{"formula": "Mo2Sb2O11(0001) surface", "sg": "R32", "xc": "r2SCAN+rVV10", "surface energy γ [J m⁻²]": 0.19}
{"formula": "La17Cu6CmO36", "sg": "C2/m", "xc": "r2SCAN+U", "bulk modulus [GPa]": 128}
{"formula": "MgCa4Te5(01-12) surface", "sg": "R-3m", "xc": "r2SCAN+rVV10", "IP [eV]": 5.19}
{"formula": "Be2HgTe3", "sg": "I-4m2", "xc": "r2SCAN+rVV10", "mass per unit volume [g/cm³]": 6.38, "signed distance to the hull of all other phases (positive above) [meV atom⁻¹]": 48}
{"formula": "Rh3Tm2Ge(10-11) surface", "sg": "R-3m", "xc": "r2SCAN", "surface energy γ [J m⁻²]": 1.72}
{"formula": "olivine-type GaYCaO4", "xc": "r2SCAN+U, scaled to measurement", "photoluminescence (PL) emission energy of divalent manganese from r2SCAN with a Hubbard U correction [eV]": 2.24}
{"formula": "AlCuP2Se6", "sg": "R3", "xc": "r2SCAN", "net magnetic moment μ [μB per atom]": 0.00}
{"formula": "SrY4Si3O13", "sg": "P-6", "xc": "r2SCAN", "net magnetic moment μ [μB per atom]": 0.00}
{"formula": "FeZr2H5", "sg": "P4/ncc", "xc": "r2SCAN", "bulk modulus [GPa]": 138}
{"formula": "Mo2WNb2O14", "sg": "Cm", "xc": "r2SCAN+rVV10", "bulk modulus [GPa]": 88}
{"formula": "Ga6Zn3Ge2SiAs3P9", "sg": "Cm", "xc": "r2SCAN", "calculated energy band gap [eV]": 1.58}
{"formula": "NiZr8As4Te8", "sg": "R-3m", "xc": "r2SCAN", "remark": "the magnetic order is undecided", "net magnetic moment μ [μB per atom]": 0.00}
{"formula": "NiCo2Nb3Si3(021) surface", "sg": "Pnma", "xc": "r2SCAN", "surface energy γ [J m⁻²]": 2.91}
{"formula": "ThBePO4N", "sg": "P2_1/c", "xc": "r2SCAN", "shear modulus of elasticity [GPa]": 86, "modulus of elasticity in tension [GPa]": 220}
{"formula": "Na3OHTe", "sg": "R3m", "xc": "G0W0 with spin-orbit coupling", "calculated energy band gap [eV]": 4.19}
{"formula": "GaNi6Te8Br3", "sg": "P-3m1", "xc": "r2SCAN+rVV10", "calculated energy band gap [eV]": 0.00}